First-principles data

Q: What does r²SCAN+rVV10 give for Heusler Ru2TiSn (space group Fm-3m)?
A: The signed distance to the hull of all other phases (positive above) is -145 meV per atom.

Task: estimate the r²SCAN+rVV10 result for the (010) surface of Pb2HfSe4 (space group Pbam).
Answer: ionization potential 5.0 eV

Task: estimate the DD-r²SCANH with spin-orbit coupling result for tetragonal AlCuS2 (space group P-4m2, No. 115).
Answer: offset of the lowest direct gap above the band gap computed with DD-r²SCANH 0.00 eV

Q: What does DFT (PBEsol) give for a tetragonal CuHfSi2(1 1 3) slab (space group P4/nmm, No. 129)?
A: The surface energy per unit area is 1.9 J m⁻².

Task: estimate the DFT (r2SCAN) result for tetragonal Al3Mn4Si4 (space group I4/mmm, No. 139).
Answer: cell volume per atom 12 Å³ per atom

Task: estimate the DFT (LDA) result for rhombohedral Ac2AsI2 (space group R-3m, No. 166).
Answer: modulus of rigidity (G) 13 GPa and Young's modulus 34 GPa

Task: estimate the G₀W₀@r²SCAN result for trigonal SeTe3Y4 (space group P-3m1, No. 164) (start: r²SCAN).
Answer: hot-electron lifetime at 2 eV (G0W0) 4.4 fs, mean free path for inelastic scattering of 2 eV electrons at the G0W0 level 1.8 nm and mean free path for inelastic scattering of 5 eV electrons at the G0W0 level 0.5 nm

Q: What does Boltzmann equation in PET-MAD, on a structure that the potential relaxed and DFT didn't give for orthorhombic AuSeTl (space group Pbca, No. 61) (temperature: 300)?
A: The κC/(κP + κC) at 300 K (phonon BTE, ML potential) is 34.00 %, the τ_4ph⁻¹/τ_tot⁻¹ for heat-carrying phonons at T = 300 K (machine-learned potential, Boltzmann equation) is 25.0 %, the κ-weighted median phonon MFP (MLIP, BTE, 300 K) is 1.5 nm, the κ_lat (a axis, 300 K, MLIP-BTE) is 0.18 W/mK, the phononic thermal conductivity κph parallel to the crystallographic b axis at 300 K from the BTE with a machine learning potential (MLP) is 0.20 W/mK and the c-axis lattice thermal conductivity at 300 K from the Boltzmann transport equation with a machine-learned potential is 0.63 W/mK.

Task: estimate the r²SCAN+rVV10 result for monoclinic AlAu3CuGa3Te8 (space group P2, No. 3).
Answer: cell volume per atom 28 Å³ per atom

Task: estimate the DFT (r2SCAN) result for Tl2PbIn2S5 (space group Cm).
Answer: mass per unit volume 6.51 g cm⁻³ and cohesive energy Ec 3.32 eV/atom

Task: estimate the r²SCAN+U+rVV10 result for hexagonal perovskite BaNiO3 (temperature: 300).
Answer: lattice thermal conductivity along the c axis at 300 K (BTE, r2SCAN+U) 44.13 W/mK

Q: What does Boltzmann equation in r²SCAN+U give for monoclinic Ba3Cu2O10PtY2 (space group C2/m, No. 12)?
A: The relative contribution of phonon coherences to the lattice thermal conductivity at 300 K (BTE, r2SCAN+U) is 10.18 % and the mean relative phonon linewidth at 300 K (BTE, r2SCAN+U) is 2.08 %.